Calculated properties

o-hafnium oxide (space group Pca2₁, no. 29), nitrogen substituting for oxygen (N_O), 3-coordinate O site, mean O–Hf bond length 2.10 Å, spin-only moments 1 μB (charge +4) and 0 μB (charge +3); HSE06 hybrid DFT (remark: it has rearranged away from the named sites; one charge is never the lowest (negative U); such barriers missed their lab check, and real ones can be far lower); hole capture barrier Eb (classical, CCD, initial charge state q = +3): 0.04 eV; Marcus hole-capture barrier, q = +3: 0.04 eV
HZO (HfZrO₄) (space group Pc, no. 7), tantalum substituting for hafnium (Ta_Hf), total spin moment of 1 μB in the -2 charge state and 0 μB in the -3 charge state; DD-r²SCAN (remark: one charge is never the lowest (negative U); a lower electronic state was found; such barriers missed their lab check, and real ones can be far lower); classical barrier for electron capture at charge state -2 (configuration-coordinate diagram): 0.08 eV; electron capture barrier from Marcus theory (initial charge state -2): 0.03 eV
bixbyite indium oxide (space group Ia-3, no. 206), silver substituting for indium (Ag_In), 6-fold O-coordinated In site, mean distance 2.19 Å, total magnetic moment 1 μB for q = +1 and 0 μB for q = 0, metastable configuration for q = +1; DD-r²SCAN (remark: the host also self-traps holes; such barriers missed their lab check, and real ones can be far lower); hole capture barrier Eb (classical, CCD, initial charge state q = 0): 0.08 eV; Marcus hole-capture barrier, q = 0: 0.04 eV
aluminum nitride (AlN), platinum substituting for aluminum (Pt_Al), total spin moment of 1 μB in the -2 charge state and 0 μB in the -3 charge state; r2SCAN meta-GGA (remark: such barriers missed their lab check, and real ones can be far lower); classical barrier for electron capture at charge state -2 (configuration-coordinate diagram): 0.03 eV; electron capture barrier from Marcus theory (initial charge state -2): 0.02 eV; Marcus hole-capture barrier, q = -3: 2.19 eV